crystal & space group & method & atomic volume [A^3/atom] \\
\hline
NaI3O8 & P-4 & AM05 & 16.1 \\